We ran PBEsol on manganese substituting for Co at the Σ5 (310)[001] symmetric tilt grain boundary in fluorite CoSi₂ (1.12 solute atoms per nm²) (remark: a lower structure may exist) and found that its manganese solute magnetic moment is 2.46 μ_B.

When Mn at the Σ3(112)[11̄0] symmetric tilt GB in fcc Rh (substituting for Rh, 5.65 solute atoms per nm²) is calculated with PBEsol (remark: the solute's site lies off the boundary plane), the manganese solute magnetic moment is 2.96 μ_B.